{"formula": "individual O atom on an uncovered GaAs(110) substrate", "xc": "r2SCAN+rVV10", "remark": "the saddle lies beneath the surface", "d_TS(ad–Ga), shortest, lowest-barrier hop [Å]": 1.89, "transition-state height above the clean surface's topmost atom, for the lowest-barrier hop [Å]": -1.80, "Bader charge at the transition state of the lowest-barrier hop [e]": -1.21, "abs(m_s) of the adatom from Hirshfeld partitioning, saddle point of the lowest-barrier hop [μ_B]": 0.08}